First-principles data

Compound  Symmetry  Case  Theory  Remark  ²⁷Al isotropic hyperfine coupling constant [MHz]  ²⁷Al dipolar hyperfine coupling b (A$_∥$ = a$_{iso}$ + 2b) [MHz]
aluminum nitride (AlN)  -  Si–Zr complex (Si$_{Al}$–Zr$_{Al}$), charge 0, spin 1, about C1 symmetry, nucleus: Al with 4 N at 1.84 to 1.91 Å, 3.19 Å from the atom with the most spin  DD-PBE0 on HSE06 geometries  the isotropic part lacks core polarization  6.12  0.47
α-Al2O3  R-3c  Zn on Al's site next to interstitial Cu, charge +1, spin 1/2, about C1 symmetry, nucleus: Al with 6 O at 1.83 to 1.97 Å and 1 Cu at 2.28 Å, 2.28 Å from the atom with the most spin  DD-PBE0 on HSE06 geometries  the isotropic part lacks core polarization  -4.95  0.98